XeF2 (P63/mmc) was studied in HSE06+D3, where its net spin moment equals 0.00 μB per atom.
LuBiCl6 (C2) was studied in PBEsol, where its net spin moment equals 0.00 μB per atom.
Within rev-vdW-DF2, 1T-germanium(IV) sulfide (P-3m1, trigonal) is found to have a net spin moment of 0.00 μB per atom.
Within r2SCAN, Co3Si8 (Pm-3m) is found to have a net spin moment of 0.00 μB per atom.
Within r2SCAN, Co₃PtSi₄ (R3, rhombohedral) is found to have a net spin moment of 0.00 μB per atom.
Within r2SCAN, V5ReSi2 (P-4m2) is found to have a net spin moment of 0.00 μB per atom.
Within r2SCAN, thallium(I) orthophosphate (P6₃, hexagonal) is found to have a net spin moment of 0.00 μB per atom.
Within HSE06, TeSeO₄ (C2, monoclinic) is found to have a net spin moment of 0.00 μB per atom.
Within r2SCAN, MnInAlS₄ (I-4, tetragonal) is found to have a net spin moment of 0.00 μB per atom.
lithium indium oxide (I4₁/amd, tetragonal) was studied in r2SCAN, where its net spin moment equals 0.00 μB per atom.
Within HSE06, Zn5Be3Te8 (P-4) is found to have a net spin moment of 0.00 μB per atom.
Sc2ZrC4 (P4/mmm) was studied in r2SCAN, where its net spin moment equals 0.00 μB per atom.
PtTaN₂ (P6₃/mmc, hexagonal) was studied in r2SCAN, where its net spin moment equals 0.00 μB per atom.
Within r2SCAN, Pt₂Au₄Ga (Cmmm, orthorhombic) is found to have a net spin moment of 0.00 μB per atom.
Within r2SCAN, MoRe (P42/mmc) is found to have a net spin moment of 0.00 μB per atom.
Within r2SCAN, Li4LuSc3C2O4 (R3m) is found to have a net spin moment of 0.00 μB per atom.